First-principles data

r2SCAN meta-GGA run on a-InGaZnO4 cooled at a rate of 3 × 10¹² K/s, O atom (bonded to 1 In and 3 Zn at 1.89 to 2.47 Å), defect-free, quenched sample 3 (remark: such values missed their lab check; a learned potential made the glass) finished: ¹⁷O quadrupolar coupling constant C_Q = 2.50 MHz, EFG asymmetry parameter η = 0.21